LAK on r2SCAN geometries gives an O atom (bonded to 2 In and 1 Ga; 3.35 Å from the defect) at interstitial H (charge +1; as a hydroxyl; nearest metals In at 2.7 Å, In at 2.8 Å, Zn at 2.9 Å, In at 3.2 Å and In at 3.6 Å) in amorphous InGaZnO4 of low density (4.75 g/cm³) (remark: such values missed their lab check; a learned potential made the glass; includes a lasting rearrangement of the glass; the sign means little, as η is near 1) a ¹⁷O quadrupole coupling C_Q (eQV_zz/h) of -3.47 MHz.